Simulation summary

| compound | symmetry | case | functional | remark | result |
|---|---|---|---|---|---|
| Li₂AgAsSe₃S | Cm | - | GGA-PBEsol | - | K_0 34 GPa |
| ZnAl2Se4 | P-42m | Ga substituting for Zn, 1 in 8 | r²SCAN | - | net magnetic moment of the simulation cell (spin only) 1 Bohr magnetons; maximum spin magnetic moment on a single atom 0.258 Bohr magnetons |
| LuIrSn (101̄0) surface | P6̄2m | 12.9-Å-thick slab | GGA-PBEsol | - | surface formation energy 1.61 J/m² |
| CrTi2ZrN4 | P4/mmm | neutral N vacancy (next to 4 Ti and 2 Zr), 32-atom cell, from the pure elements | HSE06 | doubtful: it includes the strain energy of another functional's geometry | defect formation enthalpy ΔH_f 2.61 eV |
| KLiRhF6 | P312 | (11-20) surface, 10.5 Å film | HISS | - | conduction band minimum below the vacuum level 6.80 eV |
| TaTiV₃W | R3m | - | LDA | - | mean density of states in a window of roughly ±0.4 eV centred on E_F 1.285 states/eV per atom |
| VPd₂Au (112̄0) surface | R3m | 4.1-Å-thick slab | HSE06 | - | work function 4.53 eV |
| Mg5Ni | P-62m | Pt substituting for Ni, 1 in 6 | LAK | - | mean density of states in a window of roughly ±0.4 eV centred on E_F 0.411 states/eV per atom |